r2SCAN gives hexagonal intermetallic TiAgZn4 in P6/mmm an average atomic basin volume of titanium from Bader analysis of 11.2 Å^3, an average atomic basin volume of silver from Bader analysis of 18.9 Å^3 and an average atomic basin volume of zinc from Bader analysis of 15.2 Å^3.